First-principles data

Calculations on imidazole adsorbed on bare W(110) (coverage 0.88 per nm², intact) with rev-vdW-DF2 yield a minimum C-W distance between adsorbate C and surface W of 2.17 Å.